First-principles data

formula; symmetry; system; method; result
LiHg; P63/mmc; -; r2SCAN meta-GGA; calculated band-gap energy 0.0 eV
Li₃MgCuN₂; Imma; -; HSE06 hybrid DFT; "calculated E_g^dir 2.12 eV; ρ 2.90 g/cc; energy above the lowest-energy combination of other phases 103 meV/atom"
CoFeF6; P21/c; -; r²SCAN+U; "ρ 3.73 g/cc; energy above the lowest-energy combination of other phases 3 meV/atom"
BaSrIrH₅; P4/nmm; -; r2SCAN meta-GGA; ΔE_f -0.7 eV atom⁻¹
BiOF; P4/mmm; -; DFT (PBE); ΔE_f -1.8 eV atom⁻¹
SrPd2Sb2; P4/nmm; -; r2SCAN meta-GGA; incompressibility 84 GPa
BaAuSi; P6₃/mmc; -; r2SCAN meta-GGA; "shear modulus G 26 GPa; Young modulus 68 GPa"
BaTiTeO₆; P-31c; spin-restricted; DFT (PBE); "ρ 4.85 g/cc; cohesive energy 5.38 eV atom⁻¹"
TlBiO₂; R-3m; -; r²SCAN+rVV10; "ρ 10.31 g/cc; energy above the lowest-energy combination of other phases 154 meV/atom; cohesive energy 3.61 eV atom⁻¹"
NiMnS₂; R-3m; -; r2SCAN meta-GGA; "ρ 4.77 g/cc; energy above the lowest-energy combination of other phases 40 meV/atom; cohesive energy 4.21 eV atom⁻¹"
LuCu₃O₄; Pm-3n; -; r2SCAN meta-GGA; atomic volume 11 Å³/atom
RbK₂Mn₂F₇; I4/mmm; -; r²SCAN+U; calculated E_g^dir 4.16 eV
KGaGe₂Se₆; P1; -; r2SCAN meta-GGA; magnetic moment per atom 0.0 μ_B/atom
ZnS₂O₇; P2₁/c; -; r2SCAN meta-GGA; calculated band-gap energy 5.5 eV
BaCa₂Cl₆; C2/c; -; r²SCAN+rVV10; atomic volume 27 Å³/atom
FeSn(BO₃)₂; R-3; -; r²SCAN+U; "ρ 4.92 g/cc; energy above the lowest-energy combination of other phases -24 meV/atom"